[HSE06] NaCl-type SrTe, tellurium vacancy defect (VTe) (remark: further charges may be stable): E(2+/+) - E_VBM = 1.16 eV, E_CBM - E(2+/+) = 1.29 eV, E(+/0) - E_VBM = 2.06 eV, E_CBM - E(+/0) = 0.38 eV
[DD-RSH-CAM] GeP2 (Pbam), O on P's site, site 4h at 0.05 0.9 0.5 (remark: further charges may be stable): E(+/-) - E_VBM = 0.97 eV, E_CBM - E(+/-) = 0.67 eV